Computed values

According to PBEsol, orthorhombic MgBeSnPbP4 [Aem2] has a mean atomic volume of 22.6 Å3/atom. According to HSE06, hexagonal BaHTeI [P6_3mc] has a mean atomic volume of 38.8 Å3/atom. At the LDA level, cubic Pb2AlTaO6 [Fm-3m] shows a mean atomic volume of 11.7 Å3/atom. According to PBEsol, Hf2Pt2Co2ZnGa [P-4m2] has a mean atomic volume of 14.9 Å3/atom. At the r2SCAN+D3(BJ) level, trigonal HfSn2S6 [P-31m] shows a mean atomic volume of 23.0 Å3/atom. According to EAM (force field), monoclinic NiAl2 [C2/m] ((100)-plane biaxial strain: -0.75%) has a mean atomic volume of 13.2 Å3/atom. According to PET-OMat-S (machine-learned potential), tetragonal Pt3AuPd2Cu6 [I4mm] has a mean atomic volume of 13.9 Å3/atom. According to PBEsol, cubic MoTlF6 [Fm-3m] has a mean atomic volume of 25.1 Å3/atom.